{"compound": "B6N5As", "space_group": "Cm", "method": "TPSS", "average DOS within approximately ±0.4 eV of the Fermi level [states/eV per atom]": 0.119}
{"compound": "Mn3Rb2GeAs4", "space_group": "C222", "method": "DFT (PBE)", "unit-cell edge length a [Å]": 5.763, "unit-cell parameter b [Å]": 14.93, "length of lattice vector c [Å]": 5.766}